At the r2SCAN+SOC level, La$_3$CSb (#194) shows a heat of formation of -0.8 eV per atom.

According to r2SCAN, CaPb$_4$S$_5$ (#71) has a heat of formation of -1.0 eV per atom.

At the HSE06+D3(BJ) level, In$_2$SSe$_2$ (#12) (remark: doubtful: it includes the strain energy of another functional's geometry) shows a heat of formation of -0.6 eV per atom.

According to r2SCAN+SOC, HfZrNbN$_2$ (#160) has a heat of formation of -1.5 eV per atom.